First-principles data

- Mn8Ni3Zn5 (Pm-3m): r2SCAN meta-GGA net magnetic moment μ 2.01 μB/atom
- La2Al3GeH2 (P1): r2SCAN meta-GGA net magnetic moment μ 0.00 μB/atom
- CsBrCl2 (cesium dichlorobromide) (Pa-3): r2SCAN meta-GGA net magnetic moment μ 0.00 μB/atom
- Co3MnO4 (Pmn21): r2SCAN+U net magnetic moment μ 0.50 μB/atom
- LuBi2O4I (P4/mmm): optB86b-vdW net magnetic moment μ 0.00 μB/atom
- Cr3Pt (Cmcm): r2SCAN meta-GGA net magnetic moment μ 0.89 μB/atom
- Rh2BeAl2 (P4/nmm): r2SCAN meta-GGA net magnetic moment μ 0.00 μB/atom
- ThUP2 (R-3m): DFT (PBE) net magnetic moment μ 0.00 μB/atom